First-principles data

- OH-terminated amorphous SiO₂ (4.1 OH nm⁻²), reaction [C4H7O2]* + HfCl4 → Cl* + [C4H7O2]HfCl3 at a full inhibitor layer of butanoic acid (bound by nPrCOOH + OH* → C4H7O2* + H2O; 3.4 per nm²), less one molecule per cell,, slab cell with a surface area of 1.45 nm²: rev-vdW-DF2//r2SCAN+rVV10 (remark: not checked against measurements; a higher saddle may lie on the way; an unconfirmed saddle; one patch of a glass that a learned potential made; the slab has a lower form) transition-state energy (relative to the separated reactants) 0.24 eV, activation barrier (from the adsorbed state) 1.77 eV
- OH-terminated amorphous Al₂O₃ (7.2 OH nm⁻²), reaction O-[C3H9Si]* + MoO2Cl2 → O-MoOCl2(O[C3H9Si])* at a full inhibitor layer of (diethylamino)trimethylsilane (bound by SiMe3(NEt2) + H* → SiC3H9* + C4H11N; 2.7 per nm²), slab cell with a surface area of 1.11 nm²: HSE06-D3(BJ)//r2SCAN+rVV10 (remark: not checked against measurements; one patch of a glass that a learned potential made; the slab has a lower form) transition-state energy (relative to the separated reactants) 0.79 eV, activation barrier (from the adsorbed state) 1.46 eV, reaction energy (from the separated reactants to the adsorbed products) -0.59 eV
- a-Si₃N₄ with an areal density of 4.3 per nm² for NH₂ and 4.3 per nm² for NH, reaction [C5H7O2]* + MoO2Br2 → Br* + [C5H7O2]MoO2Br at a full inhibitor layer of acetylacetone (enol) (bound by Hacac + NH2* → C5H7O2* + NH3; 3.4 per nm²), less one molecule per cell,, slab cell with a surface area of 1.16 nm²: r2SCAN+rVV10 (remark: not checked against measurements; its edge-sharing tetrahedra may be unusually reactive; one patch of a glass that a learned potential made; the slab has a lower form) transition-state energy (relative to the separated reactants) 1.75 eV, activation barrier (from the adsorbed state) 2.77 eV, reaction energy (from the separated reactants to the adsorbed products) 0.24 eV, reaction energy (from the separated reactants to the separated products) 0.18 eV
- OH-terminated amorphous HfO₂ (6.7 OH nm⁻²), reaction [C4H4N]* + HfCp(NMe2)3 → NMe2* + [C4H4N]Hf(C5H5)(NMe2)2 (HfCp(NMe2)3 = (cyclopentadienyl)tris(dimethylamido)hafnium) at a full inhibitor layer of pyrrole (bound by pyrrole + OH* → C4H4N* + H2O; 3.3 per nm²), slab cell with a surface area of 1.19 nm²: ωB97M-V//r2SCAN+rVV10 (remark: not checked against measurements; an unconfirmed saddle; one patch of a glass that a learned potential made) transition-state energy (relative to the separated reactants) 0.01 eV, activation barrier (from the adsorbed state) 1.19 eV
- bare Ru(0001), reaction HfCp(NMe2)3 → C11H22HfN3* + H* (by C-H scission; HfCp(NMe2)3 = (cyclopentadienyl)tris(dimethylamido)hafnium) at a full inhibitor layer of hexafluoroacetylacetone (enol) (bound by Hhfac → C5HO2F6* + ½ H2; 2.5 per nm²), less one molecule per cell,, 1.57 nm² cell: r2SCAN+rVV10 (remark: not checked against measurements) transition-state energy (relative to the separated reactants) -1.57 eV, activation barrier (from the adsorbed state) 0.98 eV, shift of the transition-state energy by the inhibitor (inhibited less uninhibited surface, each at its best site) 1.49 eV
- clean W(110), reaction [C4H11O3P]* + Mo(PhEt)2 → [C4H11O3P]Mo(PhEt)* + PhEt (Mo(PhEt)2 = bis(ethylbenzene)molybdenum) at a full inhibitor layer of butylphosphonic acid (bound by BuPO3H2 → PC4H10O3* + ½ H2; 5.4 per nm²), slab cell with a surface area of 1.48 nm²: rev-vdW-DF2//r2SCAN+rVV10 (remark: not checked against measurements; from a constrained structure, not a true saddle) transition-state energy (relative to the separated reactants) 6.54 eV, activation barrier (from the adsorbed state) 7.11 eV
- hydroxylated m-ZrO₂(1̄11) with 4.5 bridging OH/nm², reaction Ru(tmm)(CO)3 → Ru(tmm)(CO)2* + CO (Ru(tmm)(CO)3 = tricarbonyl(trimethylenemethane)ruthenium) at a full inhibitor layer of bis(dimethylamino)dimethylsilane (bound by SiMe2(NMe2)2 + H* → SiC4H12N* + C2H7N; 2.3 per nm²), less one molecule per cell,, slab cell with a surface area of 1.33 nm²: ωB97M-V//r2SCAN+rVV10 (remark: not checked against measurements; an unconfirmed saddle) transition-state energy (relative to the separated reactants) 0.44 eV, activation barrier (from the adsorbed state) 1.52 eV, shift of the transition-state energy by the inhibitor (inhibited less uninhibited surface, each at its best site) -0.25 eV
- TiN(111) capped by 1 ML O in the next-layer N positions, with one in three O bearing H, reaction O-[C5H13O2Si]* + HfCl4 → O-HfCl3* + [C5H13O2Si]Cl at a full inhibitor layer of trimethoxy(propyl)silane (bound by Si(nPr)(OMe)3 + H* → SiC5H13O2* + CH4O; 1.8 per nm²), slab cell with a surface area of 1.62 nm²: r2SCAN+rVV10 (remark: not checked against measurements; from a constrained structure, not a true saddle) transition-state energy (relative to the separated reactants) 3.48 eV, activation barrier (from the adsorbed state) 4.09 eV